{"compound": "tetragonal bismuth orthoarsenate", "space_group": "I4₁/amd", "method": "GGA-PBEsol", "ΔE_f [eV per atom]": -1.37, "experiment": "BiAsO4 (phase not stated): formation enthalpy -795.21 kJ/mol (298.15 K)"}
{"compound": "hexagonal Mn-Ni compound MnNi₅", "space_group": "P6̄2m", "method": "RPA@PBEsol", "remark": "doubtful: it includes the strain energy of another functional's geometry", "ΔE_f [eV per atom]": -0.03}
{"compound": "monoclinic Lu-In compound LuIn₄", "space_group": "P2₁/m", "method": "HSE", "remark": "doubtful: it includes the strain energy of another functional's geometry", "ΔE_f [eV per atom]": -0.26}
{"compound": "In3Al3PSb5", "space_group": "Pmm2", "method": "GGA-PBEsol", "ΔE_f [eV per atom]": 0.05}
{"compound": "Y2ZnIn", "space_group": "P4/mmm", "method": "PET-MAD-S 1.6 (machine-learned potential)", "ΔE_f [eV per atom]": -0.53}
{"compound": "C28F14S2", "space_group": "P-1", "method": "DFT-LDA", "remark": "doubtful: it includes the strain energy of another functional's geometry", "ΔE_f [eV per atom]": -0.53}
{"compound": "tetragonal lutetium bismuth oxide (LuBiO₄)", "space_group": "I4₁/a", "method": "HSE", "ΔE_f [eV per atom]": -1.98}
{"compound": "hexagonal Ta-Nb-Ir compound TaNbIr₆", "space_group": "P6̄m2", "method": "OFR2", "remark": "doubtful: it includes the strain energy of another functional's geometry", "ΔE_f [eV per atom]": -0.67}
{"compound": "monoclinic titanium zirconium molybdenum selenide (Ti₂ZrMoSe₈)", "space_group": "C2/m", "method": "DFT-LDA", "remark": "doubtful: it includes the strain energy of another functional's geometry", "ΔE_f [eV per atom]": -0.98}
{"compound": "cubic Ru-Ni compound RuNi₃", "space_group": "Pm3̄m", "method": "PET-OMat-S (machine-learned potential)", "ΔE_f [eV per atom]": 0.16}
{"compound": "monoclinic magnesium mercury zinc telluride (MgHg₂Zn₃Te₆)", "space_group": "Cm", "method": "GGA-PBEsol", "ΔE_f [eV per atom]": -0.35}
{"compound": "hexagonal indium hafnium carbide (In₂HfC)", "space_group": "P6₃/mmc", "method": "HSE", "ΔE_f [eV per atom]": 0.80}